NiCu2Al2 [Cm] by r²SCAN → a-axis lattice constant 8.232 Å, unit-cell edge length b 3.506 Å, c-axis lattice parameter 5.873 Å, mass density 6.519 g/cm³, average nearest-neighbour interatomic distance 2.494 Å, β angle of the conventional unit cell 133.9 deg
β′-MoO<sub>3</sub>, Hf<sub>Mo</sub> defect (site 2 of 2), 1/8 substitution by r²SCAN → a-axis lattice constant 7.425 Å, unit-cell edge length b 7.738 Å, c-axis lattice parameter 10.77 Å, doped-site bond distance d<sub>avg</sub>, averaged over the 4 nearest neighbours 2.034 Å, change in average atomic volume 4.661 %
Fe<sub>6</sub>Co<sub>2</sub>PtNi [No. 99], Mn<sub>Fe</sub> defect (next to 4 Fe and 4 Ni), 16.7% Mn doping by GGA-PBEsol → a-axis lattice constant 2.737 Å, c-axis lattice parameter 15.35 Å, doped-site bond distance d<sub>avg</sub>, averaged over the 8 nearest neighbours 2.417 Å, change in average atomic volume -0.235 %
Mn<sub>3</sub>Si [No. 225], Pd<sub>Si</sub> defect, 1/8 substitution by r²SCAN → a-axis lattice constant 5.980 Å, doped-site bond distance d<sub>avg</sub>, averaged over the 8 nearest neighbours 2.664 Å, change in average atomic volume 23.65 %
Hf<sub>2</sub>TiInN [No. 123], Mo<sub>Ti</sub> defect, 1/6 substitution by r²SCAN → a-axis lattice constant 4.515 Å, c-axis lattice parameter 4.076 Å, doped-site bond distance d<sub>avg</sub>, averaged over the 2 nearest neighbours 2.161 Å, change in average atomic volume 0.008 %
CaMgAg<sub>5</sub> [No. 119] by r²SCAN → a-axis lattice constant 7.161 Å, c-axis lattice parameter 5.399 Å, mass density 7.243 g/cm³, average nearest-neighbour interatomic distance 2.809 Å, average distance from Ag to its 10 nearest neighbors 2.939 Å
Mo<sub>2</sub>Ga<sub>2</sub>C [No. 194], Al<sub>Mo</sub> defect, 25% Al doping by r²SCAN → a-axis lattice constant 2.991 Å, c-axis lattice parameter 18.32 Å, doped-site bond distance d<sub>avg</sub>, averaged over the 3 nearest neighbours 2.035 Å, change in average atomic volume -1.544 %
TaWMoSe<sub>6</sub> [No. 8] by r²SCAN+D3(BJ) → a-axis lattice constant 12.94 Å, unit-cell edge length b 3.357 Å, c-axis lattice parameter 10.07 Å, mass density 8.273 g/cm³, average nearest-neighbour interatomic distance 2.537 Å, β angle of the conventional unit cell 120.9 deg
YAlGeO<sub>5</sub> [No. 55] by r²SCAN → a-axis lattice constant 7.242 Å, unit-cell edge length b 8.335 Å, c-axis lattice parameter 5.611 Å
Y<sub>3</sub>Cu<sub>4</sub>Si<sub>2</sub> [No. 12] by r²SCAN → a-axis lattice constant 10.37 Å, unit-cell edge length b 4.124 Å, c-axis lattice parameter 8.162 Å, mass density 5.767 g/cm³, average nearest-neighbour interatomic distance 2.587 Å, β angle of the conventional unit cell 107.9 deg
AgFeZr<sub>2</sub>F<sub>11</sub> [No. 12], Lu<sub>Zr</sub> defect, 1/4 substitution by r²SCAN → a-axis lattice constant 9.157 Å, unit-cell edge length b 6.910 Å, c-axis lattice parameter 7.685 Å, doped-site bond distance d<sub>avg</sub>, averaged over the 7 nearest neighbours 2.182 Å, change in average atomic volume -2.270 %
MgTaRh2 [P4/mmm] by GGA-PBEsol → a-axis lattice constant 3.035 Å, c-axis lattice parameter 6.658 Å
beta-NaFeO2-type MgSiN<sub>2</sub>, Y<sub>Mg</sub> defect, 1/8 substitution by HSE → a-axis lattice constant 5.303 Å, unit-cell edge length b 6.544 Å, c-axis lattice parameter 5.005 Å, doped-site bond distance d<sub>avg</sub>, averaged over the 4 nearest neighbours 2.305 Å, change in average atomic volume 2.695 %
HfAuIn [No. 139] by r²SCAN → a-axis lattice constant 3.404 Å, c-axis lattice parameter 22.55 Å, mass density 12.46 g/cm³, average nearest-neighbour interatomic distance 2.850 Å, smallest interatomic separation 2.804 Å
Co3AuN [Pm-3m] by GGA-PBEsol → a-axis lattice constant 3.777 Å
Al<sub>6</sub>PAs<sub>3</sub>Sb<sub>2</sub> [No. 156] by r²SCAN → a-axis lattice constant 4.094 Å, c-axis lattice parameter 20.28 Å
Co<sub>2</sub>Ni<sub>2</sub>InSb [No. 187] by GGA-PBEsol (remark: not the ground state) → a-axis lattice constant 4.240 Å, c-axis lattice parameter 5.152 Å
V<sub>2</sub>MoB<sub>4</sub> [No. 71] by r²SCAN → a-axis lattice constant 3.009 Å, unit-cell edge length b 3.088 Å, c-axis lattice parameter 13.32 Å
Ba<sub>3</sub>FeO<sub>4</sub> [No. 167] by r²SCAN → a-axis lattice constant 7.875 Å, c-axis lattice parameter 16.81 Å
L12 VCo<sub>3</sub>, As<sub>V</sub> defect, 1/8 substitution by r²SCAN → a-axis lattice constant 3.479 Å, doped-site bond distance d<sub>avg</sub>, averaged over the 12 nearest neighbours 2.478 Å, change in average atomic volume 0.254 %
Zn2Mo3O8 [P63mc], W substituting for Mo, 1 in 6 by GGA-PBEsol (remark: doubtful: this method may have relaxed the cell to another structure than the given one) → a-axis lattice constant 5.747 Å, c-axis lattice parameter 10.42 Å, doped-site bond distance d<sub>avg</sub>, averaged over the 6 nearest neighbours 2.016 Å, change in average atomic volume 0.300 %
WCrB [No. 62] by r²SCAN → a-axis lattice constant 5.892 Å, unit-cell edge length b 3.055 Å, c-axis lattice parameter 7.114 Å
TiN, Pd<sub>Ti</sub> defect, 12.5% Pd doping by r²SCAN → a-axis lattice constant 4.277 Å, doped-site bond distance d<sub>avg</sub>, averaged over the 6 nearest neighbours 2.260 Å, change in average atomic volume 3.161 %
purple plague (AuAl2) [Fm-3m], Hg substituting for Al, 1 in 16 by r²SCAN → a-axis lattice constant 6.049 Å, doped-site bond distance d<sub>avg</sub>, averaged over the 4 nearest neighbours 2.743 Å, change in average atomic volume 1.917 %
ZrFe3Ge2 [P63/mmc], Ru substituting for Fe (14-fold site), 1 in 18 by r²SCAN → a-axis lattice constant 4.018 Å, c-axis lattice parameter 12.61 Å, doped-site bond distance d<sub>avg</sub>, averaged over the 14 nearest neighbours 2.728 Å, change in average atomic volume 0.775 %
Sc<sub>4</sub>RuPd<sub>3</sub> [No. 123], Fe<sub>Ru</sub> defect, 1/4 substitution by r²SCAN → a-axis lattice constant 3.226 Å, c-axis lattice parameter 13.33 Å, doped-site bond distance d<sub>avg</sub>, averaged over the 8 nearest neighbours 2.728 Å, change in average atomic volume -0.503 %
GdCuO<sub>2</sub> [No. 194] by GGA-PBEsol → a-axis lattice constant 3.590 Å, c-axis lattice parameter 11.25 Å
Al6P3As2Sb [Pm], Pb substituting for Al (site 6 of 6), 1 in 12 by r²SCAN → a-axis lattice constant 5.700 Å, unit-cell edge length b 4.030 Å, c-axis lattice parameter 12.20 Å, doped-site bond distance d<sub>avg</sub>, averaged over the 4 nearest neighbours 2.770 Å, change in average atomic volume 3.385 %
Ga6AlN2P5 [Cm], Ge substituting for Ga (site 3 of 6), 1 in 12 by r²SCAN → a-axis lattice constant 12.03 Å, unit-cell edge length b 3.700 Å, c-axis lattice parameter 10.98 Å, doped-site bond distance d<sub>avg</sub>, averaged over the 4 nearest neighbours 2.328 Å, change in average atomic volume 0.431 %
In<sub>7</sub>P<sub>2</sub>As<sub>4</sub>Sb [No. 1] by r²SCAN → a-axis lattice constant 4.320 Å, unit-cell edge length b 4.325 Å, c-axis lattice parameter 24.88 Å
IrRh<sub>6</sub>Zn [No. 123] by r²SCAN → a-axis lattice constant 3.800 Å, c-axis lattice parameter 7.618 Å
Sc<sub>5</sub>Ga<sub>2</sub>N<sub>7</sub> [No. 12] by r²SCAN → a-axis lattice constant 9.959 Å, unit-cell edge length b 4.454 Å, c-axis lattice parameter 6.929 Å